| formula | symmetry | system | method | remark | defect relaxation volume for q = 0 [Å3] | biaxial strain coefficient of the formation energy, (001) plane, tensile strain positive, charge state q = 0 [meV/%] | dE_f/dε (uniaxial stress ∥ [110], tensile ε > 0, q = 0) [meV/%] |
|---|---|---|---|---|---|---|---|
| 3C-silicon carbide | F-43m | substitutional molybdenum impurity at the silicon site, lowest-energy configuration for each charge state | r2SCAN | not checked against measurements | 7.6 | -145 | -77 |